First-principles data

HSE run on ordered ZrSb0.5As0.25P0.25 (P-3m1), neutral zirconium-site vacancy (V_{Zr}) (3-fold site), 32-site supercell, all Δμ = 0 relative to the elemental phases (remark: doubtful: it includes the strain energy of another functional's geometry) finished: energy of formation = 4.05 eV
GGA-PBEsol run on Au1 In3 Pd4 (P4/mmm), neutral indium-on-palladium antisite (In_{Pd}) (site 2 of 2), 32-site supercell, all Δμ = 0 relative to the elemental phases finished: energy of formation = 1.26 eV
PET-MAD-S 1.6 (machine-learned potential) run on Ru6ZnSi5 (C2/m), neutral Zn-on-Ru antisite (next to 6 Ru, 6 Si and 2 Zn), 24-atom cell, from the pure elements finished: energy of formation = 1.65 eV
r²SCAN run on Ga1 Nb1 Zn2 (P4/mmm), neutral gallium-on-niobium antisite (Ga_{Nb}), 32-site supercell, all Δμ = 0 relative to the elemental phases finished: energy of formation = 2.80 eV
PET-OMat-S (machine-learned potential) run on Ir1 La2 Ni4 Sb3 (P-4m2), neutral nickel-site vacancy (V_{Ni}) (site 1 of 3), 30-site supercell, all Δμ = 0 relative to the elemental phases finished: energy of formation = 0.45 eV
rev-vdW-DF2 run on Ir4 Sn3 Sr2 Zn1 (P-4m2), neutral iridium-site vacancy (V_{Ir}) (site 2 of 3), 30-site supercell, all Δμ = 0 relative to the elemental phases (remark: doubtful: it includes the strain energy of another functional's geometry) finished: energy of formation = -0.06 eV
HSE run on Ag1 Au1 Zr6 (I4/mmm), neutral gold-site vacancy (V_{Au}), 32-site supercell, all Δμ = 0 relative to the elemental phases (remark: doubtful: it includes the strain energy of another functional's geometry) finished: energy of formation = 2.46 eV
SevenNet-l3i5 (machine-learned potential) run on BaTiN2 (P4/nmm), neutral Ti vacancy, 32-atom cell, from the pure elements finished: energy of formation = 8.61 eV
r²SCAN+rVV10 run on Fe2 O4 Y1 (C2/m), neutral yttrium-site vacancy (V_{Y}), 28-site supercell, all Δμ = 0 relative to the elemental phases (remark: doubtful: it includes the strain energy of another functional's geometry) finished: energy of formation = 7.96 eV
r²SCAN+SOC run on Ga1 La5 Pd2 (Fmmm), neutral gallium-site vacancy (V_{Ga}), 32-site supercell, all Δμ = 0 relative to the elemental phases finished: energy of formation = 2.23 eV
r²SCAN+D3(BJ) run on Ca2 Cu1 P2 Pd1 (P-6m2), neutral interstitial oxygen (O_{i}), 24-site supercell, all Δμ = 0 relative to the elemental phases finished: energy of formation = -2.86 eV
GGA-PBEsol run on Al1 C1 Ta2 (R3m), neutral interstitial hydrogen (H_{i}), 28-site supercell, all Δμ = 0 relative to the elemental phases finished: energy of formation = -0.05 eV
r²SCAN run on As1 Ga3 P2 (Cc), neutral arsenic-on-gallium antisite (As_{Ga}) (site 2 of 3), 36-site supercell, all Δμ = 0 relative to the elemental phases finished: energy of formation = 2.77 eV
r²SCAN run on As1 In3 P1 Sb1 (P-4m2), neutral phosphorus-on-arsenic antisite (P_{As}), 24-site supercell, all Δμ = 0 relative to the elemental phases finished: energy of formation = 0.10 eV
GGA-PBEsol run on Hf5AgSn3 (P63/mcm), neutral Sn vacancy, 36-atom cell, from the pure elements finished: energy of formation = 2.27 eV
r²SCAN run on K4 N6 O12 Ru1 (R-3), neutral potassium-site vacancy (V_{K}) (site 2 of 2), 46-site supercell, all Δμ = 0 relative to the elemental phases finished: energy of formation = 4.73 eV